With r2SCAN meta-GGA, we obtain for the (010) surface of TaNi3 in Pmmn (ending in half a plane of Ni over TaNi) a surface formation energy of 2.88 J/m2.

With r2SCAN meta-GGA, we obtain for the Hg–Sn antisite pair in Eu1 Hg1 Sn1 in P6_3mc (charge: 0) a total energy change on exchanging the positions of two nearby atoms of 0.54 eV.

Calculations on a (10-1)-oriented F8 O2 Sb1 Tc1 surface in P2_1/c (O (out of OF2) termination above O, F (out of OF2), Tc (out of TcF), 2 F, F, 2 F, F (out of TcF), OF (out of OF2), Sb, O, Sb, 2 F (out of OF2) and TcF) with r2SCAN+rVV10 yield a surface formation energy of 0.22 J/m2.

Calculations on nitrogen on the oxygen site adjacent to yttrium on the lanthanum site (N_O–Y_La) in A-type La2O3 with PBE0 (remark: the host may rearrange around N_O–Y_La(+4); N_O(+4) may not be converged) yield an E_bind (energy released on pairing) for (N_O-Y_La)^4+ from N_O^4+ + Y_La^0 of 0.47 eV.